We ran HSE06 on Br3In2Tl in Cmcm and found that its calculated least direct gap is 1.99 eV. We ran HSE06 on AsCa2S2Sc in I4/mmm and found that its calculated least direct gap is 0.57 eV, its density is 3.31 g/cm³ and its energy above competing phases is 73 meV/atom. We ran HSE06 on BeO6Si2Zn in R-3 and found that its calculated least direct gap is 6.18 eV.